Calculated properties

We ran PBE0-D3(BJ)//ωB97X-D3(BJ) on the gas-phase dissociative ionization e⁻ + Hf(NHMe)4 → Hf(NHMe)3⁺ + NHMe + 2 e⁻ (remark: not checked against measurements) and found that its thermochemical reaction threshold ΔE(0 K) is 9.54 eV.

We ran CCSD(T)//ωB97X-D3(BJ) on the gas-phase electron-impact dissociative ionization e + Ca(O$_2$CH)$_2$ → Ca(O$_2$CH)⁺ + O$_2$CH + 2e (remark: not checked against measurements) and found that its thermochemical reaction threshold ΔE(0 K) is 11.44 eV.

When NH$_2$⁻ formation via V atom loss upon electron attachment to gas-phase V(NH$_2$) is calculated with CCSD(T)//ωB97X-D3(BJ) (remark: not checked against measurements; a ground state's spin is unsure), the thermochemical reaction threshold ΔE(0 K) is 2.64 eV.

When the gas-phase ion-pair formation e⁻ + HfCl2(NEtMe) → HfCl2⁻ + NEtMe⁺ (rearranged) + e⁻ is calculated with PBE0-D3(BJ)//ωB97X-D3(BJ) (remark: not checked against measurements), the thermochemical reaction threshold ΔE(0 K) is 8.07 eV.

We ran CCSD(T)//ωB97X-D3(BJ) on F⁻ production by DEA to gas-phase SiHF with SiH as the neutral fragment (remark: not checked against measurements) and found that its thermochemical reaction threshold ΔE(0 K) is 2.82 eV.

When the gas-phase dissociative ionization e⁻ + Mg(OH)(OtBu) → Mg(OtBu)⁺ (rearranged) + OH + 2 e⁻ is calculated with B2GP-PLYP-D3(BJ)//ωB97X-D3(BJ) (remark: not checked against measurements), the thermochemical reaction threshold ΔE(0 K) is 11.72 eV.

We ran CCSD(T)//ωB97X-D3(BJ) on the reaction Mn(OH)$_2$(g) + e⁻ → Mn(OH)(g) + OH⁻(g) (remark: not checked against measurements) and found that its thermochemical reaction threshold ΔE(0 K) is 2.65 eV.

When the gas-phase ion-pair formation e⁻ + Sn(SiH3)4 → Sn(SiH3)3⁺ + SiH3⁻ + e⁻ is calculated with CCSD(T)//ωB97X-D3(BJ) (remark: not checked against measurements), the thermochemical reaction threshold ΔE(0 K) is 8.19 eV.

We ran CCSD(T)//ωB97X-D3(BJ) on the gas-phase dissociative ionization e⁻ + AsH2(OEt) → AsH(OEt) + H⁺ + 2 e⁻ (remark: not checked against measurements) and found that its thermochemical reaction threshold ΔE(0 K) is 16.60 eV.

We ran r2SCAN-D4//ωB97X-D3(BJ) on Cl⁻ production by DEA to gas-phase Se(SiH$_3$)Cl with Se(SiH$_3$) as the neutral fragment (remark: not checked against measurements) and found that its thermochemical reaction threshold ΔE(0 K) is -1.03 eV.

When the gas-phase dissociative ionization e⁻ + SiMe3(NMe2) → SiMe3⁺ + NMe2 + 2 e⁻ is calculated with CCSD(T)//ωB97X-D3(BJ) (remark: not checked against measurements), the thermochemical reaction threshold ΔE(0 K) is 10.38 eV.

When the reaction AsH$_2$(NCO)(g) + e⁻ → AsH$_2$(g) + NCO⁻(g) is calculated with PBE0-D3(BJ)//ωB97X-D3(BJ) (remark: not checked against measurements), the thermochemical reaction threshold ΔE(0 K) is -0.25 eV.

When the gas-phase dissociative ionization e⁻ + tBuNHNH2 → NHtBu⁺ (rearranged) + NH2 + 2 e⁻ (parent molecule: tert-butylhydrazine) is calculated with r2SCAN-D4//ωB97X-D3(BJ), the thermochemical reaction threshold ΔE(0 K) is 7.41 eV.

When H⁻ production by DEA to gas-phase H$_2$O with OH as the neutral fragment is calculated with r2SCAN-D4//ωB97X-D3(BJ) (remark: not checked against measurements), the thermochemical reaction threshold ΔE(0 K) is 4.19 eV.

We ran B2GP-PLYP-D3(BJ)//ωB97X-D3(BJ) on F⁻ production by DEA to gas-phase NbF$_5$(C$_2$H$_4$) with NbF$_4$(C$_2$H$_4$) as the neutral fragment (remark: not checked against measurements) and found that its thermochemical reaction threshold ΔE(0 K) is 1.86 eV.

When the gas-phase dissociative ionization e⁻ + Si(CH2SiMe3)F3 → Si(CH2SiMe3)F2 + F⁺ + 2 e⁻ is calculated with B2GP-PLYP-D3(BJ)//ωB97X-D3(BJ) (remark: not checked against measurements), the thermochemical reaction threshold ΔE(0 K) is 24.34 eV.

When the gas-phase ion-pair formation e⁻ + Mo(O)MeCl → Mo(O)Me⁺ + Cl⁻ + e⁻ is calculated with CCSD(T)//ωB97X-D3(BJ) (remark: not checked against measurements; some of this molecule's thresholds have a large triples correction), the thermochemical reaction threshold ΔE(0 K) is 8.65 eV.

When the gas-phase dissociative electron attachment e⁻ + Zn(NMe2)2 → Zn(NMe2)⁻ + NMe2 is calculated with PBE0-D3(BJ)//ωB97X-D3(BJ) (remark: not checked against measurements), the thermochemical reaction threshold ΔE(0 K) is 1.46 eV.

When the ionizing collision of an electron with a free GaHF$_2$ molecule producing GaHF + F⁺ + 2e is calculated with r2SCAN-D4//ωB97X-D3(BJ) (remark: not checked against measurements), the thermochemical reaction threshold ΔE(0 K) is 22.89 eV.

We ran r2SCAN-D4//ωB97X-D3(BJ) on the electron-induced ion-pair dissociation of gaseous TiF(NH$_3$) into NH$_3$⁺ and TiF⁻ (remark: not checked against measurements; a ground state's spin is unsure) and found that its thermochemical reaction threshold ΔE(0 K) is 10.21 eV.

We ran PBE0-D3(BJ)//ωB97X-D3(BJ) on the gas-phase dissociative ionization e⁻ + Rh(C5Me5)(CO) → Rh(C5Me5) + CO⁺ + 2 e⁻ (remark: not checked against measurements; a ground state's spin is unsure) and found that its thermochemical reaction threshold ΔE(0 K) is 16.18 eV.

We ran B2GP-PLYP-D3(BJ)//ωB97X-D3(BJ) on the gas-phase dissociative electron attachment e⁻ + GaCl2(NMe2) → GaCl(NMe2)⁻ + Cl (remark: not checked against measurements) and found that its thermochemical reaction threshold ΔE(0 K) is 2.04 eV.

When the gas-phase dissociative ionization e⁻ + IrMeF2 → IrMeF + F⁺ + 2 e⁻ is calculated with r2SCAN-D4//ωB97X-D3(BJ) (remark: not checked against measurements; a ground state's spin is unsure), the thermochemical reaction threshold ΔE(0 K) is 22.31 eV.

We ran r2SCAN-D4//ωB97X-D3(BJ) on the gas-phase dissociative electron attachment e⁻ + PHMe → PMe⁻ + H (remark: not checked against measurements) and found that its thermochemical reaction threshold ΔE(0 K) is 2.60 eV.